At the r2SCAN meta-GGA level, TiBiS2 (space group R-3m) shows a bulk modulus B of 73 GPa.
At the r2SCAN meta-GGA level, MoSr3O6 (space group P21/c) shows a bulk modulus B of 116 GPa.
According to r2SCAN+rVV10, CaBaTe2 (space group C2/m) has a bulk modulus B of 36 GPa.
According to r2SCAN meta-GGA, BaSr2Zn3 (space group P4/mmm) has a bulk modulus B of 26 GPa.
At the r2SCAN meta-GGA level, GaAuPdSc (space group F-43m) shows a bulk modulus B of 130 GPa.
At the r2SCAN meta-GGA level, Mo5W2Ta (space group I4/mmm) shows a bulk modulus B of 277 GPa.
At the r2SCAN meta-GGA level, InAgCu2 (space group Imm2) shows a bulk modulus B of 113 GPa.
At the r2SCAN meta-GGA level, Ru2Eu2O7 (space group Fd-3m) shows a bulk modulus B of 181 GPa.
According to r2SCAN meta-GGA, Mn2Pd4InSb (space group R-3m) has a bulk modulus B of 135 GPa.
According to r2SCAN meta-GGA, VCu3Te2Se2 (space group Cmm2) has a bulk modulus B of 37 GPa.
According to r2SCAN meta-GGA, KDyC2O6 (space group C2/c) has a bulk modulus B of 64 GPa.
According to r2SCAN meta-GGA, Ho3Ni6Ga2 (space group Im-3m) has a bulk modulus B of 114 GPa.